DFT results

compound	symmetry	functional	remark	mean electron effective mass [m_e]
ordered Ge0.1Si0.9	Imm2	HLE16	doubtful	0.32
Ag2 Ba1 S3 Se1 Si1	P1	DFT-PBEsol	-	0.24
Au1 F6 Rb1	R-3m	DFT-PBEsol	doubtful	3.24
MgCdZn2TeS3	Cm	optPBE-vdW	-	0.15